Computed values

compound & symmetry & system & method & remark & surface energy σ [J m⁻²] \\
\hline
(110) Na$_{2}$AgP surface & No. 63 & - & r2SCAN+rVV10 & - & 0.56 \\
(010) Y$_{4}$GeTe$_{3}$ surface & No. 65 & - & r2SCAN+rVV10 & - & 0.71 \\
(10$\bar{1}$1) Hf$_{2}$GeN surface & No. 194 & - & r²SCAN & - & 1.53 \\
BaWO3 & Pm-3m & (110) surface & r2SCAN+rVV10 & - & 1.52 \\
(110) HfSi$_{26}$C$_{27}$ surface & No. 216 & - & r²SCAN & - & 3.01 \\
(0001) TiNb$_{2}$C$_{2}$ surface & No. 166 & - & r²SCAN & - & 2.68 \\
Fe2AlB2 & Cmmm & (041) surface & r²SCAN & - & 2.25 \\
Zr6FeAl2 & P-62m & (21-30) surface & r²SCAN & - & 1.78 \\
(010) VMo surface & No. 65 & - & r²SCAN & - & 2.86 \\
(201) NaTi$_{2}$O$_{4}$ surface & No. 62 & - & r²SCAN & - & 1.08 \\
Cd2Ti3O8 & C2/m & (110) surface & r²SCAN & - & 0.95 \\
(103)-oriented Ni$_2$NdSb$_2$ surface & I4/mmm & NM calculation & r²SCAN & - & 0.51 \\
(100) HgIn$_{2}$O$_{4}$ surface & No. 227 & - & r²SCAN & - & 0.91 \\
B2 ScRu & Pm-3m & (111) surface & r²SCAN & - & 2.15 \\
CuCd2AlTe4 & I-42m & (102) surface & r2SCAN+rVV10 & - & 0.45 \\
realgar (As4S4) & P21/c & (11-2) surface & r2SCAN+rVV10 & - & 0.18 \\
(11$\bar{2}$0) ScCd$_{3}$ surface & No. 194 & - & r²SCAN & perhaps lowered by a distortion & 0.92 \\
(310) Mg$_{3}$CdSe$_{4}$ surface & No. 215 & - & r2SCAN+rVV10 & perhaps lowered by a distortion & 0.77 \\
(10$\bar{1}$4) RbLuSe$_{2}$ surface & No. 166 & - & r²SCAN & - & 0.35 \\
(130) CsSm$_{2}$CuSe$_{4}$ surface & No. 63 & - & r²SCAN & - & 0.37 \\
(150) PrNiSi$_{2}$ surface & No. 63 & no spin & r²SCAN & - & 1.46 \\
(001) Ta$_{2}$Mo surface & No. 139 & - & r²SCAN & - & 2.90 \\
Sr2PdAl2 & Immm & (100) surface & r²SCAN & - & 0.54 \\
(0001) Mg$_{2}$IrCu$_{3}$ surface & No. 166 & - & r²SCAN & - & 1.53 \\
(100) Gd$_{4}$SiS$_{3}$ surface & No. 139 & - & r²SCAN & - & 0.74 \\
Cu2HgSnSe3S & Cm & (11-1) surface & r²SCAN & - & 0.39 \\
(001) BaIrSi surface & No. 129 & - & r2SCAN+rVV10 & - & 0.32 \\
Fe5Ni3 & P4/mmm & (001) surface & r²SCAN & - & 2.46 \\
(10$\bar{1}$7) Ba$_{3}$La$_{4}$O$_{9}$ surface & No. 146 & - & r²SCAN & - & 0.75 \\
(10$\bar{1}$1) LaRh$_{6}$Sb$_{4}$ surface & No. 187 & - & r²SCAN & - & 1.20 \\
(10$\bar{1}$2) Zr$_{2}$Fe$_{3}$Al surface & No. 194 & - & r2SCAN+rVV10 & - & 2.52 \\
(001) Th$_{3}$OsTe$_{2}$ surface & No. 12 & - & r2SCAN+rVV10 & - & 1.01 \\